[r2SCAN] tetragonal YNbRu4Sn2 (P4/mmm, #123): net moment = 0.0 μB per atom
[r2SCAN] hexagonal NaBO2 (P63/m, #176): net moment = 0.0 μB per atom
[r2SCAN] hexagonal Be3Mo2N4 (P-6m2, #187): net moment = 0.0 μB per atom
[r2SCAN] tetragonal Ba2Ti3Nb5O12 (P4mm, #99): net moment = 0.0 μB per atom
[r2SCAN] rhombohedral CaMg3Cu20CdZn15 (R3m, #160): net moment = 0.0 μB per atom
[r2SCAN] Ba2OsH6 (Fm-3m): net moment = 0.0 μB per atom
[PBEsol] hexagonal HfTiN2 (P63/mmc, #194): net moment = 0.0 μB per atom
[r2SCAN] rhombohedral KLuMg6S8 (R-3m, #166): net moment = 0.0 μB per atom
[HSE06+D3] rhombohedral Bi2Se3 (R-3m, #166): net moment = 0.0 μB per atom
[r2SCAN] hexagonal ZrCoIn (P-62m, #189) (remark: the magnetic order is undecided): net moment = 0.1 μB per atom
[r2SCAN+rVV10] trigonal ScGaN2 (P3m1, #156): net moment = 0.0 μB per atom
[r2SCAN] Ca2HfTaO6 (P21/c): net moment = 0.0 μB per atom
[HSE06] orthorhombic SiSe2 (Ibam, #72): net moment = 0.0 μB per atom
[r2SCAN] orthorhombic Mn2PdAl2B2 (Cmmm, #65): net moment = 0.0 μB per atom
[r2SCAN] TaZn2 (Fd-3m): net moment = 0.0 μB per atom
[r2SCAN] monoclinic CuGaTeS (Cc, #9): net moment = 0.0 μB per atom